Calculated properties

r2SCAN gives CoCuLa2O6 (R-3, no. 148) a K0 of 183 GPa.
r2SCAN gives Be4MoN2O3 (Pmn2_1, no. 31) a K0 of 219 GPa.